DFT results

- (101) surface of α-cristobalite SiO2 with 4.9 Q³ silanols/nm², band of the bend of OH bonded to Si (mixed with the bend of CH bonded to two C and Hf; Si-O stretch of OH bonded to Si; the lower in wavenumber of 2 such; one mode per cell) at the reacting site before the step O-Hf(C5H5)2Cl* + H2O → O-Hf(C5H5)2(OH)* + HCl (earlier: HfCp2Cl2 binds at O-H and loses Cl as HCl), 1.6 nm² supercell: GGA-PBEsol (remark: not checked against measurements; rough, from few k-points) total in-plane IR intensity per cell (both components added) 120 km/mol